Simulation summary

tetragonal Ca2Ir4Ga3Al intermetallic [P-4m2, No. 115] | r2SCAN meta-GGA | absorption of a small sphere in water (400 to 700 nm) 16 μm²/μm³ | absorption of a small sphere in water (700 to 1350 nm) 5.3 μm²/μm³
CaAg2Sb2 [Cmcm] | r2SCAN meta-GGA | unscreened plasma energy of free electrons 4.84 eV | least unscreened plasma energy over polarisations 1.86 eV | lowest plasmon 12.23 eV | plasmonic quality −ε1/ε2 at 633 nm 0.22 | sunlight absorbed by an opaque piece 40 % | daylight through a 10 nm film 41 %
monoclinic mercury nickel plutonium oxide HgNiPuO6 [C2/c, No. 15] | r2SCAN+U | sizes of spin moments (with spin-orbit coupling, Ni) 1.01 μB | sizes of spin moments (with spin-orbit coupling, Pu) 0.96 μB
hexagonal tantalum tin boride Ta4SnB3 [P63/mmc, No. 194] | r2SCAN meta-GGA | elastic constant (C11) 362 GPa | elastic constant (C12) 105 GPa | elastic constant (C13) 153 GPa | elastic constant (C33) 353 GPa | elastic constant (C44) 152 GPa
monoclinic vanadium phosphide V4P3 [C2/m, No. 12] | r2SCAN meta-GGA | plasma frequency 1.80 eV | rms Fermi velocity 1.78 ×10⁵ m/s | resistivity times mean free path 29.2 ×10⁻¹⁶ Ω m² | lowest plasma frequency 1.61 eV | highest plasma frequency 2.07 eV | resistivity times mean free path along best axis 24.5 ×10⁻¹⁶ Ω m²
trigonal indium chromium tungsten oxide InCrWO6 [P-31c, No. 163] | r2SCAN+U | bulk modulus 183 GPa
tetragonal rubidium manganese telluride RbMnTe2 [I-4m2, No. 119] | r2SCAN+rVV10 | colour CIELAB (L*) 43 | colour CIELAB (a*) -7 | colour CIELAB (b*) -16 | colour CIELAB (C*) 17
tetragonal PaCs2I5Br [I4mm, No. 107] | r2SCAN+rVV10 | nearest neighbours (Pa–Br) 2.77 Å | nearest neighbours (Pa–I) 3.01 Å | nearest neighbours (Cs–I) 4.13 Å